Simulation summary

crystal  system  theory  remark  σ_ion (total, electron impact, 100 eV) [Å²]  σ_ion (total, electron impact, 200 eV) [Å²]  σ_ion (total, electron impact, 500 eV) [Å²]  σ_ion (total, electron impact, 1000 eV) [Å²]
gaseous ZrOI2  name: diiodooxozirconium  binary-encounter-Bethe (BEB) theory on G0W0 levels//ωB97X-D3(BJ)  not checked against measurements  15.6  11.7  6.65  3.98
gaseous ZnCl2(SMe2)  name: dichloro(dimethyl sulfide)zinc  binary-encounter-Bethe (BEB) theory on G0W0 levels//ωB97X-D3(BJ)  not checked against measurements  18.8  15.1  9.07  5.61